Simulation summary

1. orthorhombic HgCl₂ (mercury(II) chloride) (space group Pnma, no. 62): hybrid DFT (HSE06) calculated minimum direct energy gap 4.13 eV [experimental value: band gap = 4.4 eV]
2. NaCl-type manganese telluride: r²SCAN+rVV10 density 6.23 g cm⁻³, energy above the convex hull of competing phases 45 meV atom⁻¹, cohesive energy per atom 3.49 eV per atom [experimental value: MnTe (P63/mmc): cohesive energy = 585 kJ/mol (heats of formation); MnTe (hexagonal, P63/mmc): density = 6 g/cm³ (298 K)]
3. rhombohedral Cu1 Na1 S4 Y2 (space group R3m, no. 160): DFT (r2SCAN) magnetic moment 0.00 Bohr magnetons per atom
4. tetragonal Bi2 Ca4 O1 (space group I4/mmm, no. 139): hybrid DFT (HSE06) calculated minimum direct energy gap 1.74 eV
5. trigonal Lu₂O₂Se (lutetium oxyselenide) (space group P3̄m1, no. 164): vdW-DF-cx magnetic moment 0.00 Bohr magnetons per atom
6. Ca4Ta2O9 (space group P3): DFT (r2SCAN) mean atomic volume 13.2 A^3/atom
7. cubic Ga1 Ni7 (space group Fm3̄m, no. 225): DFT (PBE) density 8.92 g cm⁻³, energy above the convex hull of competing phases 10 meV atom⁻¹, cohesive energy per atom 4.62 eV per atom, density of states at the Fermi level 1.39 per eV per atom
8. cubic Au1 Ba1 Cs1 Pt1 (space group F4̄3m, no. 216): DFT (r2SCAN) density 8.70 g cm⁻³, energy above the convex hull of competing phases 223 meV atom⁻¹, cohesive energy per atom 3.38 eV per atom, density of states at the Fermi level 0.00 per eV per atom
9. GdBe2B4O8(BO3) (space group Pna21): DFT (r2SCAN) (remark: the magnetic order is undecided) largest atom-resolved magnetic moment 6.88 Bohr magnetons, saturation magnetic polarisation J_s 0.44 T
10. cubic Ca1 O4 Y2 (space group Fd3̄m, no. 227): DFT (r2SCAN) magnetic moment 0.00 Bohr magnetons per atom
11. purple plague (AuAl₂): DFT (r2SCAN) ΔH_f -0.48 eV per atom [experimental value: formation enthalpy = -30.2 kcal/mol (298 K)]
12. monoclinic K2 S3 Zr1 (space group P2₁/m, no. 11): rev-vdW-DF2 calculated VBM–CBM gap 1.48 eV